DFT results

sinoite (Si₂N₂O), Ni_Si, charge -1, spin 3/2, about C1 symmetry, nucleus: Ni with 1 O at 1.78 Å and 3 N at 1.87 to 1.88 Å, part of the defect and with the most spin / HSE06 (remark: transition-metal guests' couplings missed their lab check; much of the isotropic part may be the PAW potential's error; the orbital term is left out, and may be large) / ⁶¹Ni principal hyperfine coupling constant of smallest magnitude 41.9 MHz / nickel-61 hyperfine interaction tensor eigenvalue of second-largest magnitude 66.4 MHz / ⁶¹Ni A-tensor principal value of greatest magnitude 75.2 MHz / ⁶¹Ni core-polarisation contact hyperfine term 63.7 MHz